Calculated properties

Formula; Symmetry; System; Theory; Remark; Result
aluminum nitride AlN; P6_3mc; brittle cleavage along a (10-10) sheet of Bi solutes occupying N lattice sites, WZ phase, Bi coverage of the plane 1.62 nm⁻² = 1 per 4 primitive surface cells, cell charge q = 0, interlayer distance at the cut 1.79 Å, both surfaces Al–N terminated; r2SCAN+rVV10 on r2SCAN geometries; not checked against measurements; "rigid ΔW_sep per Bi atom (doped minus pure crystal) -4.12 eV; σ_max of the rigid traction–separation curve (estimated at the r²SCAN peak position) 39.3 GPa; relative change in peak traction compared with the pure crystal, estimated at the r2SCAN peak opening -13.4 %"
H interstitial near the Al2O3/4H-SiC(0001) interface; -; depth 2.4 Å in the amorphous Al2O3 from interface 2 with the C-face (000-1) 4H-SiC, bonds to 1 O when charged +1, to 2 Al when charged -1; HISS; "one site in one model; the H stays a proton, with its electrons on the stack's own atoms; its depth differs with its charge; the same calculation in HSE06 missed its lab check"; effective U for charge state 0 -4.34 eV
a-HfO2 with 6.7 surface OH sites per nm²; -; gain peak (mostly the O-H stretch of hydrogen-bonded OH bonded to two Hf) in the infrared difference spectrum (after less before, reacting groups only, field normal to the surface, 20 cm-1 line width) of the step O-H* + SiMe3(NMe2) → O-SiMe3* + HNMe2, in-plane cell area of 1.2 nm²; r2SCAN+rVV10; "not checked against measurements; one small patch, and a learned potential made the glass; the product may have lower forms"; ΔI_IR gained per cell (equal-height single line) 10 km/mol
CoO bulk phase; Fm-3m; etch reaction CoO(s) + 2 Hacnac(g) → Co(acnac)2(g) + H2O(g) (acnac = 4-iminopent-2-en-2-olate); r2SCAN+rVV10; another spin state is close in energy; ΔE_overall per atom removed -0.02 eV
pristine Au(111) surface; -; reaction WF6 → WF5* + F* (dissociative adsorption), A = 1.16 nm² per surface cell; r2SCAN+rVV10; this method missed its lab check on barriers; "E_a (relative to the adsorbed state) 2.00 eV; TS energy vs. separated reactants 1.59 eV; overall energy barrier (largest rise from any state to a later one) 2.00 eV"
hydroxylated α-Al2O3(0001), with 15.3 bridging OH per nm²; -; "band of the Al-O stretch of OH bonded to two Al (mixed with the bend of OH bonded to two Al; the lower in wavenumber of 2 such; one mode per cell) at the reacting site after the step O-H* + Hf(MeCp)2Me(OMe) → O-Hf(MeCp)2(OMe)* + CH4, 1.4 nm² cell"; r2SCAN+rVV10; "not checked against measurements; the product may have lower forms; less sure, as it couples to atoms that were held"; absolute IR intensity A per cell (E-field perpendicular to the surface) 5.5 km/mol
clean (-111) surface of monoclinic ZrO2; -; ordered monolayer of the carboxylic acid C12H24O2 (R-COOH → RCOO* + H*, R = undecyl, H* on a surface anion); r2SCAN+rVV10 on rev-vdW-DF2 geometries; this kind of calculation missed its lab check; grafting density that minimizes the energy per molecule (candidates 2.25 and 4.51) 2.25 molecules/nm²
loss of one F atom from adsorbed PF3 to the Al/Ru-terminated RuAl(110) surface, leaving PF2* and F*; -; -; rev-vdW-DF2; this method missed its lab check; "activation energy from the adsorbed reactant 0.63 eV; E_a,app (from the gas-phase reactant) -1.43 eV"
SiO2 on 4H-SiC(11-20); -; "C atom (bonded to 4 Si at 1.81 to 1.91 Å; bonded to the added Si; 2.3 Å into the 4H-SiC from the interface) at Si on C's site (charge +2; 2.6 Å into the 4H-SiC from the interface) in a stack"; HSE06 ΔSCF; "atoms' shifts narrowly missed their lab check; one small model of the interface; includes a wider rearrangement of the stack; atoms move off their sites; not converged with the cell's size"; C 1s CLS vs. the same atom with the defect absent 0.78 eV
fluorine-passivated Si(111) surface with one F per outermost Si atom; -; Cl atom (bonded to Si of the surface) of reacted BCl3 (split into BCl2F (with F from the slab, with no bond to the surface) and Cl (on Si)), areal coverage of 0.87 per square nanometer; r2SCAN ΔSCF on r2SCAN+rVV10 geometries; "its lab check passed, but had no case like this; an idealized termination; other products may be lower"; binding energy E_b of the chlorine 2p3/2 level with respect to the vacuum level of the surface without adsorbates (calibrated to one measured line) 205.32 eV
O vacancy decorated with 2 H atoms near the amorphous La2O3/amorphous HfO2 interface; -; at a depth of 0.5 Å in amorphous HfO2 from interface 1; DFT-r2SCAN; "one site in one model; a metastable level in HSE06; the glass itself may hold the carrier; includes a wider rearrangement of the stack; its depth differs with its charge; the same calculation in HSE06 missed its lab check"; (+2/+1) charge transition level above the a-La2O3 VBM 3.65 eV
isolated W adatom on Mo(110) with 25% Sb in the top layer; -; -; r2SCAN+rVV10; "a lower site may have been missed; the adatom is metastable, as it's lower once it enters or rearranges the surface; the adatom is partly embedded, or the surface buckles under it; the added element's arrangement is assumed"; adatom–surface-atom exchange energy -3.368 eV
vanadium silicide VSi2; P6_222; randomly distributed Si vacancies, 18% of Si sites or 12.2 defects per 100 total sites, initial magnetic moments parallel; DFT-PBEsol; "the lattice partly rebuilt itself on relaxing; a cell changed shape, which a film might not allow"; "minimum V–V nearest-neighbor distance 2.36 Å; minimum interatomic distance r_min for V-Si pairs 2.28 Å; minimum Si–Si nearest-neighbor distance 2.29 Å"
gaseous WF3Cl; -; name: chlorotrifluorotungsten; binary-encounter-Bethe (BEB) theory on G0W0 levels//ωB97X-D3(BJ); "not checked against measurements; a ground state's spin is unsure"; "10 eV total electron ionisation (EI) cross-section 0.120 Å²; 12 eV total electron ionisation (EI) cross-section 0.403 Å²; 15 eV total electron ionisation (EI) cross-section 1.07 Å²; 20 eV total electron ionisation (EI) cross-section 3.11 Å²; 30 eV total electron ionisation (EI) cross-section 6.55 Å²; 50 eV total electron ionisation (EI) cross-section 9.74 Å²"
O-substituted cubic BN (F-43m) ([O] = 5.3×10²¹ cm⁻³, 6.25% of N sites); -; periodic neutral impurities, r2SCAN lattice of the undoped host, spin-orbit coupling neglected; HSE06 on r2SCAN geometries; not checked against measurements; "ΔE of the lowest split CBM level (doped minus undoped) -1.376 eV; spectral weight of the lowest CBM-derived level 31 %; change in energy on doping of the second-lowest level arising from the conduction band edge splitting 0.181 eV; spectral weight of the second-lowest level of the split conduction band edge 66 %"
Be atom inserted into amorphous Ta50N32O18; -; optimized from starting points in the largest free-volume pockets, avg. over sites; RPBE on r2SCAN geometries; "not checked against measurements; a learned potential made the glass"; solution energy referenced to bulk Be -0.56 eV
adsorbate-free Ir(111); -; "C atom (in C5H7CuO2; bonded to O and 2 C; one of 2 alike) of the adsorbed product of the step Cu(acac)2 → Cu(acac)* + acac*, areal coverage of 0.98 per square nanometer"; r2SCAN+rVV10; the product may have lower forms; "C-O bond distance 1.27 Å; d_min(C–C) 1.40 Å; upper end of the C–C bond-length range 1.50 Å; height above the topmost non-hydrogen atom of the adsorbate-free surface 4.4 Å"
reaction Hf(NH3)Cp2Cl* → Hf(NH3)Cp2* + Cl* on Hf/N-terminated HfN(100); -; -; r2SCAN+rVV10//rev-vdW-DF2; this method puts whole depositions too far uphill; reaction energy for separately adsorbed reactants and products -1.51 eV
reaction Ti(CH3)2Cp2(g) + Si2H6(g) → TiSi2(s) + 4 CH3CCH(g) + 3 H2(g); -; -; ωB97M(2) with measured sublimation enthalpies and rev-vdW-DF2's formation energy of the solid; the same calculation in ωB97M-V missed its lab check; ΔH_rxn(298 K) 4.94 eV
wurtzite BeO; P63mc; B on Be's site next to F on O's site, in its lowest form at each charge; DD-r2SCAN; not checked against measurements; "relaxation volume in charge state -1 with the Fermi level at the valence band maximum 10.4 Å³; Ω_rel for q = -1 with E_F at the conduction-band minimum 2.3 Å³; strain derivative of the defect formation energy, dE_f/dε, for biaxial tension in the (001) plane, q = -1, E_F at the VBM -351 meV/%; dE_f/dε for uniaxial stress ∥ [100] (ε > 0 in tension, q = -1, E_F = E_VBM, min. over orientations) -153 meV/%; maximum strain derivative of the defect formation energy over orientations, uniaxial tension along [100], charge state -1, Fermi level at the VBM -95 meV/%"
the aqueous cleavage of the Ge-O bond of GeCl2(OH)-OGeH3 (a cluster model of GeO2) by HF with H3O⁺; -; 3 further explicit waters, etchant at 1 mol/L, its parts already together, associative path; ωB97M-V/SMD//B3LYP-D4; this method missed its lab check; free energy of the pre-reaction complex with respect to the isolated reactants at 25 °C 23.6 kJ/mol
RhCl3 + SiHCl3 → RhH(SiCl3)Cl3 (gas phase, oxidative addition); -; -; ωB97X-D3(BJ); "a ground state's spin is unsure; a species has a lower, rearranged form; the bond is only partly broken in the product"; "ΔS_rxn at 298 K and 1 bar -170.8 J/(mol K); ΔZPE of reaction 1.1 kJ/mol"
amorphous In-Ga oxide (In:Ga = 2:1); -; 48 In atoms, defect-free, quenched sample 6; DFT-r2SCAN; "not checked against measurements; a learned potential made the glass"; "standard deviation of the initial-state In 1s core-level shift across atoms 0.21 eV; lowest In 1s binding energy relative to the mean over In atoms (initial state) -0.54 eV; maximum initial-state In 1s binding-energy shift relative to the mean over these atoms 0.51 eV"
amorphous In-Zn oxide (In:Zn = 1:5); -; "In atom (bonded to 5 O; 3.99 Å from the defect) at interstitial H (charge -1; as H on metal; nearest metals Zn at 1.7 Å, Zn at 1.7 Å, Zn at 2.6 Å, In at 2.6 Å and In at 3.3 Å)"; DFT-r2SCAN; "such values missed their lab check, which had only other elements; a learned potential made the glass; usually not the lowest form at this charge"; "¹¹⁵In nuclear quadrupole coupling constant (C_Q) 181 MHz; quadrupolar asymmetry 0.32"
amorphous InGaZnO4 generated with a cooling rate of 3 K/ps; -; "In atom (bonded to 5 O; 3.81 Å from the defect) at interstitial H (charge -1; as H on metal; nearest metals Zn at 1.6 Å, Ga at 1.7 Å, Zn at 3.0 Å, Ga at 3.2 Å and In at 3.3 Å)"; LAK on r2SCAN geometries; "such values missed their lab check, which had only other elements; a learned potential made the glass; usually not the lowest form at this charge"; ¹¹⁵In nuclear quadrupole coupling constant (C_Q) -250 MHz
Hf(NEtMe)4 adsorbed on a free monolayer of WS2; -; coverage 0.72 per nm², intact; rev-vdW-DF2//r2SCAN+rVV10; not checked against measurements; adsorption energy (negative if bound) -0.78 eV
amorphous In-Ga-Zn oxide (In:Ga:Zn = 3:2:1); -; "O atom (bonded to 2 In and 1 Ga; 2.73 Å from the defect) at interstitial H (charge +1; as a hydroxyl; nearest metals Zn at 2.3 Å, Ga at 2.4 Å, In at 2.6 Å, Ga at 3.0 Å and In at 3.0 Å)"; DFT-r2SCAN; "such values missed their lab check; a learned potential made the glass"; "¹⁷O C_Q -3.69 MHz; quadrupolar asymmetry 0.56"
amorphous Ga-Zn oxide (Ga:Zn = 5:1); -; "O atom (bonded to 4 Ga; to 3 Ga without the defect; 2.91 Å from the defect) at an O vacancy (charge 0; the missing O was bonded to 3 Ga; nearest metals Ga at 1.5 Å, Ga at 1.6 Å, Ga at 2.3 Å, Ga at 3.4 Å and Ga at 3.4 Å)"; DFT-r2SCAN; "not checked against measurements; a learned potential made the glass; with the core hole its sign may differ"; "O 1s XPS binding energy shift (initial-state approximation) referenced to the mean of all O sites in the defect-free film 0.24 eV; O 1s binding energy shift without final-state effects, relative to the same atom in the absence of the defect -0.01 eV"
O_i near the a-HfO2/1L-MoS2 interface; -; 0.4 Å into the monolayer MoS2 from interface 1, bonded to 3 Hf at charge +1, bonded to 3 Hf at charge -2; HSE06+D3(BJ); "one site in one model; the defect moves or rebonds away from this site"; "total spin magnetization in charge state 0 0.00 Bohr magnetons; d(O–Hf), shortest bond of the O atom, q = 0 1.921 Å; net atomic charge on the O atom from IAO population analysis, charge state 0 -0.73 e"
MgO; Fm-3m; F on O's site next to Ti on Mg's site, charge 0, spin 3/2, about Cs symmetry; r2SCAN on HSE06 geometries; -; "net spin magnetization summed over all F sites 0.12 electrons; net spin magnetization summed over all Mg sites 0.32 electrons; net spin magnetization summed over all O sites 0.42 electrons; net spin magnetization summed over all Ti sites 2.14 electrons"
4H-SiC(0001):H (1 H per top Si); -; "band of the symmetric N-C stretch of CH3 bonded to N (mixed with the rock of CH3 bonded to N; 3 modes per cell) at the reacting site after the step Si-H* + Hf(NMe2)4 → Si-Hf(NMe2)3* + HNMe2, in-plane cell area of 1.0 nm²"; rev-vdW-DF2; "not checked against measurements; the product may have lower forms"; absolute IR intensity A per cell (E-field perpendicular to the surface) 12 km/mol
Ge; -; F_i-B_Ge complex, at the measured lattice, charge 0, Cs symmetry, atom: the defect's F, with 1 B and 1 Ge as neighbours; DFT-r2SCAN; -; "on-site force constant along the stiffest axis (all other atoms fixed) 17.5 eV/Å²; middle eigenvalue of the on-site force-constant matrix with all other atoms held fixed 1.49 eV/Å²; self-force constant along the softest principal axis with the rest of the lattice frozen 0.96 eV/Å²"